Calculations on a surface Al atom (bonded to 3 O, and to C of the adsorbate; level with the adsorbate-free surface's top heavy atom) beside reacted SiMe3(NMe2) (split into C4H12NSi (on Al and O) and CH3 (on Al)) on bare a-Al2O3 (coverage 0.90 per nm²) with r2SCAN+rVV10 (remark: one small patch, and a learned potential made the glass; other products may be lower) yield a shortest Al–O bond length of 1.72 Å, an Al-O bond length (max) of 1.82 Å and an Al(surface)-C(adsorbate) bond distance of 1.97 Å.